GdCu3O3 (space group P63/mmc) by r2SCAN => largest atomic moment 6.85 μB, magnetisation 0.08 T, size of the spin polarisation at Fermi level 22 %, lead of parallel spins over the best other order -13 meV per magnetic atom
Mg₃Sc₂N₄ (space group P3̄m1) by r2SCAN => calculated band gap 1.7 eV
BaMo2O7 (space group P-1), no spin by r2SCAN => formation energy -2.5 eV per atom
(210)-oriented KNbMoO₆ surface (space group P4bm) by r²SCAN+rVV10 => surface energy 0.9 J/m²
In₂TaO₅ (space group I4/m) by r2SCAN => volume 14 Å³ per atom
SnIrS₄ (space group P2₁/m) by r²SCAN+rVV10 => density 6.26 g/cm³, energy above competing phases 8 meV/atom, cohesive energy 4.41 eV/atom
TiMnFeAl (space group F-43m) by r2SCAN => volume 14 Å³ per atom
GeSi₂O₂ (space group P1) by r2SCAN => formation energy -1.8 eV per atom
Ra₂SiO₄ (space group Pnma) by HSE06 => volume 17 Å³ per atom
Pd₅C₃Bi (space group Cm) by r2SCAN => density 10.07 g/cm³, energy above competing phases 39 meV/atom, cohesive energy 5.16 eV/atom, states at Fermi level 0.32 per eV per atom
GeTc₂O₆ (space group Pbcn) by HSE06 => calculated band gap 2.6 eV
Co₂FeSbO₆ (space group R3), transition: Curie by HSE06 fit to orders => mean-field Curie temperature by the fit to orders in HSE06 242 K, Curie-Weiss temperature by the fit to orders in HSE06 -150 K, magnon bandwidth by the fit to orders in HSE06 42 meV, spin-wave stiffness by the fit to orders in HSE06 99 meV Å²